Calculations on Cd3PbTe4 (Pmm2) with HSE06 yield an atomic volume of 38.3 Å³ per atom.
With B3LYP, we obtain for CdO6STi (P312) an atomic volume of 11.1 Å³ per atom.
Calculations on Lu2N (R-3m) (on the lattice of Sc2N) with r2SCAN+SOC yield a density of states within about 0.2 eV of the Fermi energy of 0.510 states/eV per atom and a mean Fermi velocity ⟨vF⟩ of 4.230 10⁵ m/s.
Calculations on NaScGeO4 (I-4) with SevenNet-l3i5 (machine-learned potential) yield a lowest q = 0 optical phonon frequency ν_opt (minus sign if imaginary) of 145.6 cm-1.